Simulation summary

With SevenNet-l3i5 (machine-learned potential), we obtain for ordered Hf0.5Zr0.5TiNbN3 (Amm2) (remark: doubtful: the cell and its end members may not have kept one structure) an energy of mixing ΔE_mix (reference states: ZrTiNbN3 and HfTiNbN3, both in space group I4mm) of 0.045 meV/atom.